DFT results

crystal & space group & method & elastic stiffness constant C$_{33}$ [GPa] & elastic stiffness constant C$_{44}$ [GPa] & Voigt-Reuss-Hill Poisson ratio ν$_{VRH}$ & polycrystalline longitudinal elastic wave velocity v$_{l}$ [km s⁻¹] & isotropic aggregate V$_{S}$ [km s⁻¹] & θ$_{D}$ from elastic constants [K] \\
\hline
HfTiAu & #129 & HSE06 & 198.8 & 92.88 & 0.286 & 4.357 & 2.387 & 299.0 \\
ScZnAlO$_{4}$ & #160 & PBEsol & 301.6 & 62.83 & 0.331 & 7.927 & 3.983 & 602.7 \\